Simulation summary

one NH3 molecule on free-standing monolayer h-BN with a pyrene-shaped 16-atom pore (four fused rings) whose 10 edge atoms are each terminated by one H, the relaxed defect's two sides differ, and one is called the upper, at the transition state for passing through / r2SCAN+rVV10 / longest N–H bond, molecule: 1.016 angstrom / pore dilation (average lateral displacement of the closest sheet atoms away from the guest species): -0.01 angstrom / largest atomic shift in the 2D host lattice: 0.18 angstrom / host-sheet strain energy E_strain: 0.02 eV / M_tot (spin): 0.00 Bohr magnetons